Calculated properties

PBEsol gives LaPt2Au [P4/mmm] a minimum optical phonon frequency ω_min at the Γ point (imaginary modes negative) of 80.90 cm⁻¹.